With LAK on r²SCAN geometries, we obtain for an O atom (bonded to 2 In and 2 Zn; 3.70 Å from the defect) at an O vacancy holding one H (charge +1; as H on metal; the missing O was bonded to 2 In and 2 Zn; nearest metals In at 2.0 Å, Zn at 2.2 Å, In at 2.2 Å, Zn at 2.3 Å and Ga at 3.4 Å) in reduced-density amorphous InGaZnO4 (ρ = 5.24 g cm⁻³) (remark: such values missed their lab check; a learned potential made the glass) a quadrupole coupling C_Q of ¹⁷O of 2.27 MHz.